ZrNiZn4 [Pmma]; r2SCAN; minimum nickel–zinc bond distance d_min: 2.30 Å; minimum zirconium–nickel bond distance d_min: 2.51 Å; smallest zinc–zinc separation d_min: 2.53 Å
Ba5La [P2/m]; r2SCAN; minimum barium–lanthanum bond distance d_min: 4.04 Å; smallest barium–barium separation d_min: 4.23 Å
orthorhombic Nb2RhGa [Pmmm, No. 47]; r2SCAN; smallest niobium–niobium separation d_min: 2.69 Å; minimum rhodium–gallium bond distance d_min: 2.73 Å
triclinic Ca2Cu(SeO2Cl)2(SeO3)2 [P-1, No. 2]; r2SCAN+U; minimum selenium–oxygen bond distance d_min: 1.65 Å; minimum copper–oxygen bond distance d_min: 1.97 Å; minimum calcium–oxygen bond distance d_min: 2.31 Å; minimum selenium–chlorine bond distance d_min: 2.38 Å
monoclinic NH4VO(PO4)·H2O [P21, No. 4]; r2SCAN+U+rVV10; minimum hydrogen–oxygen bond distance d_min: 0.98 Å; minimum nitrogen–hydrogen bond distance d_min: 1.02 Å; minimum phosphorus–oxygen bond distance d_min: 1.50 Å; minimum vanadium–oxygen bond distance d_min: 1.61 Å
orthorhombic La2Pt3Sn5 [Cmc21, No. 36]; r2SCAN; minimum platinum–tin bond distance d_min: 2.68 Å; minimum lanthanum–platinum bond distance d_min: 2.92 Å; minimum lanthanum–tin bond distance d_min: 3.25 Å
C10H6N2O4S [P-1]; r2SCAN+rVV10; minimum hydrogen–nitrogen bond distance d_min: 1.03 Å; minimum carbon–hydrogen bond distance d_min: 1.08 Å; minimum carbon–oxygen bond distance d_min: 1.21 Å; minimum oxygen–nitrogen bond distance d_min: 1.22 Å; smallest carbon–carbon separation d_min: 1.35 Å; minimum carbon–sulfur bond distance d_min: 1.74 Å
tetragonal MgZnSi2P4 [I-4, No. 82]; r2SCAN; minimum silicon–phosphorus bond distance d_min: 2.25 Å; minimum zinc–phosphorus bond distance d_min: 2.40 Å; minimum magnesium–phosphorus bond distance d_min: 2.50 Å
triclinic C10H8ClN3O4 [P-1, No. 2]; r2SCAN+rVV10; minimum carbon–hydrogen bond distance d_min: 1.08 Å; minimum carbon–oxygen bond distance d_min: 1.22 Å; minimum oxygen–nitrogen bond distance d_min: 1.24 Å; minimum carbon–nitrogen bond distance d_min: 1.29 Å; smallest carbon–carbon separation d_min: 1.37 Å; minimum carbon–chlorine bond distance d_min: 1.69 Å
triclinic C10H14AuF3N5O2P [P-1, No. 2]; r2SCAN+rVV10; minimum gold–nitrogen bond distance d_min: 2.07 Å
Rb2BaNpS4 [P2/m]; r2SCAN+rVV10; minimum neptunium–sulfur bond distance d_min: 2.67 Å; minimum barium–sulfur bond distance d_min: 3.08 Å; minimum rubidium–sulfur bond distance d_min: 3.25 Å
monoclinic CsGeI2Br [Cm, No. 8]; r2SCAN+rVV10; minimum germanium–bromine bond distance d_min: 2.50 Å; minimum germanium–iodine bond distance d_min: 2.80 Å; minimum cesium–iodine bond distance d_min: 4.05 Å
monoclinic Pb(NH3)2Br2 [C2/m, No. 12]; r2SCAN+rVV10; minimum nitrogen–hydrogen bond distance d_min: 1.02 Å; minimum hydrogen–bromine bond distance d_min: 2.60 Å; minimum lead–nitrogen bond distance d_min: 2.65 Å
tetragonal Mg8In5Ga [I-4, No. 82]; r2SCAN; minimum magnesium–gallium bond distance d_min: 2.73 Å; minimum magnesium–indium bond distance d_min: 2.90 Å
tetragonal Ti5PtZn4 [P4/mmm, No. 123]; r2SCAN; minimum titanium–zinc bond distance d_min: 2.70 Å; minimum titanium–platinum bond distance d_min: 2.72 Å
trigonal CaMgAg2Ga2 [P-3m1, No. 164]; r2SCAN; minimum silver–gallium bond distance d_min: 2.59 Å; minimum magnesium–silver bond distance d_min: 2.91 Å; minimum calcium–gallium bond distance d_min: 3.25 Å
tetragonal Ni4IrCu4 [I4/mmm, No. 139]; r2SCAN; smallest copper–copper separation d_min: 2.49 Å; smallest nickel–nickel separation d_min: 2.51 Å; minimum nickel–iridium bond distance d_min: 2.52 Å
tetragonal Ba2Zn4Sn3Ge [P-4m2, No. 115]; r2SCAN; minimum zinc–tin bond distance d_min: 2.70 Å; minimum zinc–germanium bond distance d_min: 2.74 Å; minimum barium–tin bond distance d_min: 3.57 Å
cubic Sr4Cu6F19 [I23, No. 197]; r2SCAN+U; minimum copper–fluorine bond distance d_min: 1.91 Å; minimum strontium–fluorine bond distance d_min: 2.53 Å
cubic SrCaAuBi [F-43m, No. 216]; r2SCAN+rVV10; minimum calcium–gold bond distance d_min: 3.35 Å; minimum strontium–gold bond distance d_min: 3.35 Å; minimum strontium–bismuth bond distance d_min: 3.35 Å
monoclinic Sr2YVO6 [C2/m, No. 12]; r2SCAN; minimum vanadium–oxygen bond distance d_min: 1.88 Å; minimum yttrium–oxygen bond distance d_min: 2.22 Å; minimum strontium–oxygen bond distance d_min: 2.53 Å
tetragonal Sr2InAl [P4/mmm, No. 123]; r2SCAN; minimum strontium–aluminum bond distance d_min: 3.44 Å; minimum strontium–indium bond distance d_min: 3.50 Å
orthorhombic Y2Al2Ge [Cmcm, No. 63]; r2SCAN; smallest aluminum–aluminum separation d_min: 2.51 Å; minimum aluminum–germanium bond distance d_min: 2.51 Å; minimum yttrium–germanium bond distance d_min: 2.99 Å; minimum yttrium–aluminum bond distance d_min: 3.08 Å
tetragonal BaAg2Sb2 [P4/nmm, No. 129]; r2SCAN+rVV10; minimum silver–antimony bond distance d_min: 2.72 Å; minimum barium–antimony bond distance d_min: 3.64 Å
triclinic Rb2TlCu2Cl6 [P-1, No. 2]; r2SCAN+U+rVV10; minimum copper–chlorine bond distance d_min: 2.25 Å; minimum thallium–chlorine bond distance d_min: 2.73 Å; minimum rubidium–chlorine bond distance d_min: 3.21 Å
monoclinic Ni3Co3Te2O16 [Cm, No. 8]; r2SCAN+U; minimum nickel–oxygen bond distance d_min: 1.84 Å; minimum cobalt–oxygen bond distance d_min: 1.85 Å; minimum tellurium–oxygen bond distance d_min: 1.89 Å
rhombohedral La2NiAl [R3m, No. 160]; r2SCAN; minimum nickel–aluminum bond distance d_min: 2.58 Å; minimum lanthanum–nickel bond distance d_min: 3.02 Å; minimum lanthanum–aluminum bond distance d_min: 3.06 Å
monoclinic FrBeCl3 [C2/m, No. 12]; r2SCAN+rVV10; minimum beryllium–chlorine bond distance d_min: 1.98 Å; minimum francium–chlorine bond distance d_min: 3.57 Å
monoclinic Ca2AgGa3 [Cm, No. 8]; r2SCAN; smallest gallium–gallium separation d_min: 2.62 Å; minimum silver–gallium bond distance d_min: 2.63 Å; minimum calcium–gallium bond distance d_min: 3.09 Å; minimum calcium–silver bond distance d_min: 3.11 Å
monoclinic Rb2Li2PuTe4 [C2/m, No. 12]; r2SCAN+rVV10; minimum lithium–tellurium bond distance d_min: 2.76 Å; minimum plutonium–tellurium bond distance d_min: 3.06 Å; minimum rubidium–tellurium bond distance d_min: 3.69 Å
orthorhombic NaYbAsS4 [Ama2, No. 40]; r2SCAN; minimum arsenic–sulfur bond distance d_min: 2.19 Å; minimum sodium–sulfur bond distance d_min: 2.75 Å; minimum ytterbium–sulfur bond distance d_min: 2.81 Å
triclinic C6H4Cl4GaNSTe [P-1, No. 2]; r2SCAN+rVV10; minimum hydrogen–carbon bond distance d_min: 1.08 Å; minimum nitrogen–carbon bond distance d_min: 1.33 Å; smallest carbon–carbon separation d_min: 1.36 Å; minimum carbon–sulfur bond distance d_min: 1.70 Å; minimum nitrogen–tellurium bond distance d_min: 1.96 Å; minimum gallium–chlorine bond distance d_min: 2.18 Å